DFT results

rhombohedral Br6 Mg1 Sn1 in R-3 (+3% biaxial strain in the (0001) plane, other dimensions held) was studied in r2SCAN, where its strain energy per atom equals 7.154 meV atom⁻¹ and its mean in-plane stress (negative in compression) equals 1.190 GPa. Within PBEsol, cubic Al1 Li1 Pd1 Ti1 in F-43m (remark: without LO-TO splitting) is found to have a top zone-centre optical mode of 444 cm-1.